| Formula | Space group | Case | Theory | Remark | Result |
|---|---|---|---|---|---|
| pseudomorphic V/Pt(110) | - | - | GGA-PBEsol | the same calculation in r2SCAN+rVV10 missed its lab check on wetting | ΔE_f (ML 1) per atom vs. unstrained bulk metal, negative for wetting -0.86 eV; layer 2 addition energy per atom, relative to the equilibrium bulk metal 0.60 eV; layer 3 addition energy per atom, relative to the equilibrium bulk metal -0.39 eV; change in surface energy on adding the first monolayer, relative to the bulk metal -1.26 J m-2; energy per atom to bury the first monolayer beneath the top substrate layer -0.55 eV |
| lone gold adatom on Au(100) | - | - | transition-state theory on r2SCAN+rVV10 | this method missed its lab check on barriers | adatom hop rate per path along the easy diffusion direction at 25 °C 2.0 s⁻¹; adatom hop rate per path along the easy diffusion direction at 100 °C 530 s⁻¹; adatom hop rate per path along the easy diffusion direction at 250 °C 310000 s⁻¹; adatom hop rate per path along the easy diffusion direction at 400 °C 1e+07 s⁻¹ |
| vacancy-compensated Ba-doped Pca2₁ ZrO2, Ba on 9.38% of cation sites and vacancies on 4.69% of O sites | - | zero external stress, single Zr29Ba3O61 SQS cell, concerted ferroelectric switching by O migration across the cation layers via Pbcm | r2SCAN meta-GGA | not checked against measurements; the polar phase is strongly distorted; includes an atom's hop to another site | activation barrier for ferroelectric switching 98.8 meV per formula unit; energy offset of the reversed-polarization state from the starting state, without dopant migration -19.8 meV per formula unit; spontaneous polarization P_s (half the switched charge along c) 67.6 μC/cm2 |
| amorphous In-Ga-Zn oxide (In:Ga:Zn = 1:4:1) | - | Ga atom (bonded to 4 O; 2.80 Å from the defect) at interstitial H (charge -1; as a hydroxyl; nearest metals Ga at 2.4 Å, Zn at 2.5 Å, Zn at 2.5 Å, Ga at 2.8 Å and In at 3.0 Å) | LAK on r2SCAN geometries | such values missed their lab check; a learned potential made the glass; it may ionize in a larger cell; metals trap two of the electrons, and in HSE06 such forms are almost never as stable as charge +1 | gallium-71 quadrupolar coupling C_Q 19.1 MHz |
| Ag2BiO3 | Pnna | r2SCAN structure, axes a < b < c | r2SCAN + spin-orbit coupling | its Fermi surface is small, so slight doping could change this greatly | specific Sharvin conductance, (111) plane 0.0396 ×10¹⁵ S/m² |
| gas-phase ion-pair formation e⁻ + TeMeCl → TeMe⁺ + Cl⁻ + e⁻ | - | - | B2GP-PLYP-D3(BJ)//ωB97X-D3(BJ) | not checked against measurements | 0 K thermochemical threshold energy 7.34 eV |
| tetragonal perovskite barium titanate | - | substitutional Sn impurity at the Ba site (Sn_{Ba}) | HSE06 hybrid DFT | the perfect host is probably unstable at 0 K; a further charge may be stable | highest stable defect charge state 2 e; minimum stable charge q_min 0.00 e |
| electron-attachment-induced cleavage of vapor-phase ZrF2(NH2) into neutral ZrF(NH2) and the atomic fluorine anion | - | - | ωB97M-V//ωB97X-D3(BJ) | not checked against measurements; a ground state's spin is unsure | 0 K thermochemical threshold energy 3.71 eV |